Calculated properties

| formula | space group | theory | wire-grid polarisation extinction ratio for 248 nm light [dB] | wire grid polarizer transmission (248 nm) [%] |
|---|---|---|---|---|
| NiSc$_{2}$Si | P2$_{1}$/m | Meep, on r²SCAN | 27.8 | 44 |
| InSb$_{4}$Te$_{7}$ | P$\bar{3}$m1 | Meep, on r²SCAN+rVV10 | 11.2 | 38 |